| crystal | symmetry | system | method | result |
|---|---|---|---|---|
| BaCaTi2O6 | Fm-3m | +3% biaxial strain in the (110) plane, other dimensions held | rigid-ion Morse (force field) | strain energy 25.72 meV atom⁻¹; average of the two in-plane principal stresses (tension taken as positive) 10.51 GPa |
| YbNi<sub>2</sub>SiGe | I4mm, tetragonal | [100]–[001] shear strain: +4.5% | PET-OMat-S (machine-learned potential) | strain energy 6.303 meV atom⁻¹; shear component of the stress tensor 2.933 GPa |